According to RPA+rSE@PBEsol//r2SCAN+rVV10, the TiCl4 adsorption complex on OH-covered amorphous InGaZnO4, with 6.9 OH groups/nm² (0.86 intact molecules per nm²) (remark: not checked against measurements; one small patch, and a learned potential made the glass; the surface is metastable, as it has a lower form; a bond of the surface opens) has an adsorption energy (negative if bound) of -2.16 eV. According to LAK on r2SCAN geometries, an O atom (bonded to 3 Ga; 3.54 Å from the defect) at an O vacancy (charge +2; the missing O was bonded to 3 Ga; nearest metals Ga at 2.0 Å, Ga at 2.1 Å, Ga at 2.7 Å, Ga at 3.0 Å and Ga at 3.0 Å) in glassy Ga2O3 (remark: such values missed their lab check; a learned potential made the glass) has a quadrupole coupling C_Q of ¹⁷O of 5.54 MHz. At the LDA on r2SCAN+rVV10 geometries level, Hi⁺ bonded to O at the 180° domain boundary on the (010) plane in polar Pca2₁ ZrO2 (defect of charge +1 at the 3-coordinated O site (0.25, 0.75, 0.25) in paraelectric parent coordinates, one per 54 Å² of Pbca-like wall, tetragonal pattern inverted, polar layers unshifted, oxygen traversing the cation plane as the wall advances) (remark: not checked against measurements; uncorrected for its images' field, which can attract the wall) shows a barrier for the wall to step through the defect (easier direction) of 0.686 eV, a barrier for the wall to step through the defect (harder direction) of 0.724 eV, a highest overall climb for the wall to pass the defect (easier direction) of 0.755 eV and a highest overall climb for the wall to pass the defect (harder direction) of 0.770 eV. At the HSE06 hybrid DFT level, the La_Si defect in beta-Si3N4 (remark: not checked against measurements) shows a zero phonon line (electron capture at charge 0) of 3.94 eV, a relaxation energy (electron capture at charge 0) of 0.94 eV, a mean phonon energy (electron capture at charge 0) of 99 meV, a lower bound on the Huang Rhys factor (electron capture at charge 0) of 9.5, a classical barrier to nonradiative capture (electron capture at charge 0) of 2.40 eV and an emission peak if radiative (electron capture at charge 0) of 3.00 eV. According to r2SCAN+rVV10, HCl adsorbed on the clean anatase TiO2(001) surface (0.78 intact molecules per nm²) (remark: the real surface's reconstruction is left out; at best metastable, as a reacted form is lower in r2SCAN+rVV10; a bond of the surface opens) has a net Bader charge on the adsorbate of 0.05 e and a vacuum level shift on adsorption of -0.05 eV. According to r2SCAN meta-GGA, ruthenium diffusion via vacancies in HfN (Fm-3m) (replacing nitrogen, with a nitrogen-site vacancy as its partner) (remark: not checked against measurements; activation energies built on it missed their lab check) has a migration barrier (in all three dimensions) of 3.11 eV and a top of the highest hop in which the guest moves (above the lowest guest-vacancy pair) of 1.95 eV. At the HSE06 ΔSCF on r2SCAN+rVV10 geometries level, an O atom (bonded to H and C, and to Al of the surface) of intact adsorbed iPrOH on clean (0001) face of Al2O3 in the alpha phase (at a coverage of 0.73/nm²) shows a core-level O 1s binding energy (from the vacuum level of the adsorbate-free surface, calibrated to one measured line) of 539.79 eV and a core-level O 1s binding-energy shift (relative to the substrate's own line) of 4.55 eV. According to transition-state theory on rev-vdW-DF2//r2SCAN+rVV10, the reaction Ru(PhEt)(Et-chd) → Ru(PhEt)* + Et-chd* (Ru(PhEt)(Et-chd) = (1-ethyl-1,4-cyclohexadiene)(ethylbenzene)ruthenium) at a full inhibitor layer of butanal (bound by butanal → C4H7O* + ½ H2; 5.6 per nm²), less one molecule per cell, on pristine (100) surface of TiN (1.78 nm² periodic slab, gas held at 10 Pa) (remark: not checked against measurements; a structure isn't fully relaxed; from a constrained structure, not a true saddle; with estimated vibrations) has a log10 of the rate constant of the reaction from the adsorbed state in s⁻¹ (250 °C) of -36.2. At the LAK on r2SCAN geometries level, an O atom (bonded to 2 Ga and 1 Zn at 1.84 to 1.89 Å) in amorphous Ga-Zn oxide (Ga:Zn = 1:1) (defect-free, quenched sample 1) (remark: such values missed their lab check; a learned potential made the glass) shows a quadrupole coupling C_Q of ¹⁷O of 5.41 MHz. At the r2SCAN+rVV10 level, a surface Ni atom (bonded to 5 Si, and to Ga of the adsorbate; 0.1 Å above the adsorbate-free surface's top heavy atom) beside reacted GaMe3 (split into CH3Ga (on Ni and Si) and 2 × CH3 (on Si)) on bare NiSi(010), in the setting Pnma, whose b is the shortest axis (coverage 0.89 per nm²) (remark: the thin slab distorts; the surface is metastable, as it has a lower form; other products may be lower) shows a shortest bond length Ni-Si of 2.27 Å, a longest bond length Ni-Si of 2.44 Å and a bond length Ni-Ga (to the adsorbate) of 2.71 Å. At the scalar-relativistic CCSD(T) level, an isolated neutral Cl–Cs atom pair (lowest-energy state found, classical scattering from the repulsive branch, as a function of c.m. collision energy) (remark: not checked against measurements) shows a momentum-transfer cross section (at 100 eV) of 5.00 Å², a momentum-transfer cross section (at 300 eV) of 2.93 Å², a momentum-transfer cross section (at 1000 eV) of 1.42 Å² and a momentum-transfer cross section (at 3000 eV) of 0.682 Å². According to r2SCAN+rVV10, a free-standing (110) film of 8 cation layers cut from polar orthorhombic (Pca21) ZrO2 (polar axis c, with 1 × (O replaced by 2 F) on each face per 37 Å² cell) (remark: not checked against measurements) has a change from the bulk in the spacing between cation layers 1 and 2 (counted from the surface, mean of both faces) of -6.5 %, a change from the bulk in the spacing between cation layers 2 and 3 (counted from the surface, mean of both faces) of 2.9 %, a change from the bulk in the spacing between cation layers 3 and 4 (counted from the surface, mean of both faces) of -1.1 % and a change from the bulk in the spacing between cation layers 4 and 5 (counted from the surface, mean of both faces) of 0.8 %.